DFT results

- monoclinic niobium(IV) bromide in C2/m, monoclinic: r2SCAN+rVV10 net spin moment 0.00 μ_B/atom
- cubic magnesium monoxide in F-43m, cubic: DFT-HSE06 net spin moment 0.00 μ_B/atom
- ZrTe3 in P21/m: r2SCAN+D4 net spin moment 0.00 μ_B/atom
- CoPt3O6 in Cmmm: r2SCAN+U net spin moment 0.00 μ_B/atom
- Nb11W5 in Pm-3m: DFT-r2SCAN net spin moment 0.00 μ_B/atom
- β-stannous sulfide in Cmcm, orthorhombic: rev-vdW-DF2 net spin moment 0.00 μ_B/atom
- rhombohedral LiSnP in R-3m, rhombohedral: r2SCAN+rVV10 net spin moment 0.00 μ_B/atom
- beta-HfB2O5: r2SCAN0 net spin moment 0.00 μ_B/atom